Simulation summary

## isolated system of one neutral potassium atom and one neutral lanthanum atom, spin-polarized (unrestricted), lowest state found
scalar-relativistic r2SCAN results
net number of unpaired spins (0.25 Å apart): 0.00
net number of unpaired spins (0.3 Å apart): 2
net number of unpaired spins (0.45 Å apart): 2
net number of unpaired spins (0.5 Å apart): 2
net number of unpaired spins (0.6 Å apart): 2
net number of unpaired spins (0.7 Å apart): 2

## isolated system of one neutral phosphorus atom and one neutral tungsten atom, spin-polarized (unrestricted), lowest state found
scalar-relativistic Hartree-Fock results
remark: unlike r2SCAN's
net number of unpaired spins (1.2 Å apart): 5
net number of unpaired spins (1.3 Å apart): 5

## an isolated pair of neutral He and Br atoms, lowest electronic state found, spin-unrestricted
scalar-relativistic r2SCAN results
net number of unpaired spins (2.2 Å apart): 1
net number of unpaired spins (2.4 Å apart): 1
net number of unpaired spins (2.6 Å apart): 1
net number of unpaired spins (2.8 Å apart): 1

## isolated system of one neutral calcium atom and one neutral hafnium atom, spin-polarized (unrestricted), lowest state found
scalar-relativistic CCSD(T) results
remark: unlike r2SCAN's
net number of unpaired spins (1.1 Å apart): 4
net number of unpaired spins (1.8 Å apart): 0.00
net number of unpaired spins (2 Å apart): 0.00

## isolated system of one neutral helium atom and one neutral germanium atom, spin-polarized (unrestricted), lowest state found
scalar-relativistic r2SCAN results
net number of unpaired spins (1.3 Å apart): 2
net number of unpaired spins (1.4 Å apart): 2
net number of unpaired spins (1.5 Å apart): 2
net number of unpaired spins (1.6 Å apart): 2
net number of unpaired spins (1.8 Å apart): 2
net number of unpaired spins (2 Å apart): 2

## isolated system of one neutral beryllium atom and one neutral thallium atom, spin-polarized (unrestricted), lowest state found
scalar-relativistic r2SCAN results
net number of unpaired spins (0.15 Å apart): 1
net number of unpaired spins (0.2 Å apart): 1
net number of unpaired spins (0.25 Å apart): 1
net number of unpaired spins (0.3 Å apart): 1
net number of unpaired spins (0.35 Å apart): 1
net number of unpaired spins (0.4 Å apart): 1

## isolated system of one neutral rhodium atom and one neutral antimony atom, spin-polarized (unrestricted), lowest state found
scalar-relativistic MP2 results
remark: unlike r2SCAN's
net number of unpaired spins (1.4 Å apart): 0.00

## isolated system of one neutral chlorine atom and one neutral palladium atom, spin-polarized (unrestricted), lowest state found
scalar-relativistic r2SCAN results
net number of unpaired spins (2 Å apart): 1

## isolated system of one neutral neon atom and one neutral tungsten atom, spin-polarized (unrestricted), lowest state found
scalar-relativistic r2SCAN results
net number of unpaired spins (1.2 Å apart): 0.00
net number of unpaired spins (1.3 Å apart): 4
net number of unpaired spins (1.4 Å apart): 4
net number of unpaired spins (1.5 Å apart): 4
net number of unpaired spins (1.6 Å apart): 4
net number of unpaired spins (1.8 Å apart): 4

## isolated system of one neutral sodium atom and one neutral vanadium atom, spin-polarized (unrestricted), lowest state found
scalar-relativistic r2SCAN results
net number of unpaired spins (0.45 Å apart): 0.00
net number of unpaired spins (0.5 Å apart): 0.00
net number of unpaired spins (0.6 Å apart): 0.00
net number of unpaired spins (0.7 Å apart): 0.00
net number of unpaired spins (0.8 Å apart): 0.00
net number of unpaired spins (0.9 Å apart): 2

## isolated system of one neutral cobalt atom and one neutral copper atom, spin-polarized (unrestricted), lowest state found
scalar-relativistic MP2 results
remark: less sure, as one determinant describes the pair poorly; unlike r2SCAN's
net number of unpaired spins (1 Å apart): 4

## an isolated pair of neutral Ne and Rh atoms, lowest electronic state found, spin-unrestricted
scalar-relativistic MP2 results
remark: unlike r2SCAN's
net number of unpaired spins (2 Å apart): 1

## isolated system of one neutral beryllium atom and one neutral sodium atom, spin-polarized (unrestricted), lowest state found
scalar-relativistic r2SCAN results
net number of unpaired spins (2 Å apart): 1
net number of unpaired spins (2.2 Å apart): 1
net number of unpaired spins (2.4 Å apart): 1
net number of unpaired spins (2.6 Å apart): 1

## isolated system of one neutral argon atom and one neutral arsenic atom, spin-polarized (unrestricted), lowest state found
scalar-relativistic LDA results
remark: unlike r2SCAN's
net number of unpaired spins (0.8 Å apart): 1

## an isolated pair of neutral Si and Ge atoms, lowest electronic state found, spin-unrestricted
scalar-relativistic r2SCAN results
net number of unpaired spins (0.2 Å apart): 2
net number of unpaired spins (0.25 Å apart): 2
net number of unpaired spins (0.3 Å apart): 2
net number of unpaired spins (0.35 Å apart): 2
net number of unpaired spins (0.4 Å apart): 2
net number of unpaired spins (0.45 Å apart): 0.00

## an isolated pair of neutral N and Mo atoms, lowest electronic state found, spin-unrestricted
scalar-relativistic r2SCAN results
net number of unpaired spins (1.1 Å apart): 3
net number of unpaired spins (1.2 Å apart): 3
net number of unpaired spins (1.3 Å apart): 3
net number of unpaired spins (1.4 Å apart): 3
net number of unpaired spins (1.5 Å apart): 3